DFT results

An In atom (bonded to 6 O at 2.10 to 2.43 Å) in non-crystalline In-Ga oxide of metal composition In:Ga = 2:1 (defect-free, quenched sample 5) was studied in r2SCAN meta-GGA (remark: such values missed their lab check, which had only other elements; a learned potential made the glass), where its ¹¹⁵In C_Q equals 240 MHz and its quadrupole asymmetry parameter η equals 0.45.
Within HSE06 on r²SCAN geometries, an In atom (bonded to 5 O; 3.32 Å from the defect) at interstitial H (charge -1; as H on metal; nearest metals Zn at 1.7 Å, Zn at 1.8 Å, Ga at 3.1 Å, Zn at 3.1 Å and Ga at 3.2 Å) in amorphous In-Ga-Zn oxide (In:Ga:Zn = 3:2:1) (remark: such values missed their lab check, which had only other elements; a learned potential made the glass; usually not the lowest form at this charge) is found to have a ¹¹⁵In C_Q of 178 MHz.